| compound | symmetry | theory | refractive index | birefringence δ | expt. |
|---|---|---|---|---|---|
| Cs3AgS2 | R-3c | r2SCAN, of the electrons alone | 1.859 | 0.165 | - |
| ordered Cs0.5Rb0.5Cl | P4/mmm | r2SCAN, of the electrons alone, at long wavelengths | 1.639 | 0.001 | - |
| K2AgAuO4 | Immm | r2SCAN, of the electrons alone | 1.921 | 0.821 | - |
| Ce2UO5 | R-3m | PBEsol+U, of the electrons alone, at long wavelengths | 2.277 | 0.001 | - |
| Mn2F5 | C2/m | PBEsol+U, of the electrons alone, at long wavelengths | 1.963 | 0.918 | - |
| Y3AlO6 | Cmc21 | HSE06, of the electrons alone, at long wavelengths | 1.876 | 0.019 | - |
| TlBa2NbO6 | R-3 | HSE06, of the electrons alone, at long wavelengths | 2.168 | 0.011 | - |
| TiF2 | Fm-3m | PBEsol, of the electrons alone | 2.027 | 0.000 | - |
| ScC2O4Br3 | C2/m | r2SCAN, of the electrons alone | 1.702 | 0.107 | - |
| Rb2Ag2SiTe4 | Ibam | r2SCAN, of the electrons alone, at long wavelengths | 2.483 | 0.305 | - |
| AlSCl | P3m1 | r2SCAN, of the electrons alone | 1.875 | 0.144 | - |
| BaPa2O6 | P-3m1 | r2SCAN, of the electrons alone, at long wavelengths | 2.201 | 0.009 | - |
| SbAsCl2F6 | Pmmn | r2SCAN, of the electrons alone | 1.566 | 0.089 | - |
| SrLu2BeO5 | I4/mcm | r2SCAN, of the electrons alone | 2.017 | 0.076 | - |
| wolframite InTaO4 | P2/c | r2SCAN, of the electrons alone | 2.121 | 0.080 | - |
| LiAlSiO4 | Pc | r2SCAN, of the electrons alone, at long wavelengths | 1.567 | 0.014 | LiAlSiO4 (eucryptite): size of the birefringence = 0.014 (at 589 nm); LiAlSiO4 (high eucryptite, P6222): refractive index = 1.522 (at 589 nm, mean refractive index over directions) |